Task: estimate the PBEsol+DMFT result for Fe3Co3Pd4 (P3m1, No. 156).
Answer: largest long-lived d-shell local moment in the paramagnetic state 2.558 μB and largest equal-time local magnetic moment of any d shell 2.809 μB

Task: estimate the PBEsol+DMFT result for MoNiAg2Al6 (Amm2, No. 38) ([100] axis strained uniaxially by -1%).
Answer: largest long-lived d-shell local moment in the paramagnetic state 0.109 μB, largest equal-time local magnetic moment of any d shell 1.644 μB and m*/m_band 1.069

Q: What does PBEsol+DMFT give for Cr5Ir (P4/mmm, No. 123)?
A: The largest long-lived d-shell local moment in the paramagnetic state is 0.415 μB, the largest equal-time local magnetic moment of any d shell is 2.026 μB and the m*/m_band is 1.314.

Task: estimate the PBEsol+DMFT result for Co2S (Cmcm, No. 63).
Answer: largest long-lived d-shell local moment in the paramagnetic state 0.317 μB, largest equal-time local magnetic moment of any d shell 1.502 μB and m*/m_band 1.645